Calculated properties

Calculations on the (11-20) face of MoPd3 (R-3m) (film thickness 5.5 Å) with r2SCAN yield a γ_surf of 1.88 J m-2. With PET-OMat-S (machine-learned potential), we obtain for the (11-20) surface of SrLaZn2Si2 (P-3m1) (4.2 Å film) a γ_surf of 0.94 J m-2. Calculations on the (100) face of SrCuNiP2 (I-4m2) (film thickness 10.0 Å) with SevenNet-l3i5 (machine-learned potential) yield a γ_surf of 0.70 J m-2. Calculations on the (100) face of Zr2Sb (I4/mmm) (film thickness 10.2 Å) with HSE06 (remark: doubtful: it includes the strain energy of another functional's geometry) yield a γ_surf of 1.64 J m-2. Calculations on the (11-20) face of ordered Cd0.2Hg0.6Zn0.2Te (R3m) (film thickness 6.8 Å) with LDA (remark: doubtful: it includes the strain energy of another functional's geometry) yield a γ_surf of 0.29 J m-2. With PET-OMat-S (machine-learned potential), we obtain for the (010) face of ordered In0.6Ga0.4P0.6Sb0.4 (Cm) (film thickness 4.2 Å) a γ_surf of 0.36 J m-2. Calculations on the (100) surface of In2GaPSb2 (I-4m2) (4.4 Å film) with r2SCAN+SOC (remark: doubtful: it includes the strain energy of another functional's geometry) yield a γ_surf of 0.43 J m-2. Calculations on the (100) face of BaAg3Sn (I4mm) (film thickness 9.9 Å) with PET-MAD-S 1.6 (machine-learned potential) yield a γ_surf of 0.68 J m-2. With r2SCAN, we obtain for the (100) surface of Ti3Bi (I4/mcm) (10.7 Å film) a γ_surf of 1.17 J m-2. With optPBE-vdW, we obtain for the (11-20) face of NaAcPo2 (R-3m) (film thickness 12.0 Å) (remark: doubtful: it includes the strain energy of another functional's geometry) a γ_surf of 0.60 J m-2. Calculations on the (010) surface of InAl3P2As2 (Cm) (4.0 Å film) with HSE06 yield a γ_surf of 0.65 J m-2. Calculations on the (11-20) face of Ba2RhNi (R3m) (film thickness 8.5 Å) with r2SCAN+rVV10 yield a γ_surf of 0.79 J m-2. With PBEsol, we obtain for the (010) face of Hg2ZnS3 (Cmc21) (film thickness 10.5 Å) a γ_surf of 0.29 J m-2. Calculations on the (10-10) face of ordered CaCu2Si0.5Ge0.5 (P-3m1) (film thickness 7.1 Å) with HSE06 (remark: doubtful: it includes the strain energy of another functional's geometry) yield a γ_surf of 1.18 J m-2. With HSE06, we obtain for the (101) face of MoCuAl4 (P4/mmm) (film thickness 16.9 Å) (remark: doubtful: it includes the strain energy of another functional's geometry) a γ_surf of 1.40 J m-2. With PBEsol, we obtain for the (110) face of Mg4In3Ga2 (C2/m) (film thickness 8.0 Å) (remark: doubtful: the cells may differ in a second way, such as a distortion that only some of them made, so their differences needn't come from the stated change) a γ_surf of 0.68 J m-2. Calculations on the (110) face of CrTiCN (P4mm) (film thickness 10.4 Å) with HSEsol (remark: doubtful: it includes the strain energy of another functional's geometry) yield a γ_surf of 1.92 J m-2. With HSE06, we obtain for the (001) face of TiTaMo2 (Cmcm) (film thickness 4.5 Å) (remark: doubtful: it includes the strain energy of another functional's geometry) a γ_surf of 2.70 J m-2. Calculations on the (100) face of LaBS3 (P21/m) (film thickness 5.0 Å) with HSE06 yield a γ_surf of 0.15 J m-2. Calculations on the (110) face of RuNi3Al4 (P4/mmm) (film thickness 4.2 Å) with PBEsol yield a γ_surf of 2.05 J m-2. Calculations on the (110) face of MgSc2Mn (P4/mmm) (film thickness 4.5 Å) with PBEsol yield a γ_surf of 1.23 J m-2. With HSE06, we obtain for the (100) surface of SrAuZn2Sn (I4mm) (4.4 Å film) (remark: doubtful: it includes the strain energy of another functional's geometry) a γ_surf of 0.76 J m-2. With PET-MAD-S 1.6 (machine-learned potential), we obtain for the (10-10) surface of Ti4Ru (R-3m) (7.7 Å film) a γ_surf of 2.52 J m-2. With LDA, we obtain for the (110) face of CsCl-type AlY (film thickness 7.6 Å) (remark: doubtful: it includes the strain energy of another functional's geometry) a γ_surf of 1.38 J m-2.